DFT results

rev-vdW-DF2 run on bare NiAl(110) surface, ordered monolayer of the sulfonic acid C12H26O3S (R-SO3H → RSO3* + ½ H2, R = dodecyl), 4.33 molecules per nm², 1 per cell (remark: this kind of calculation missed its lab check) finished: monolayer thickness (top atom of the uncoated surface to top atom of the molecules, excluding H) = 15.1 Å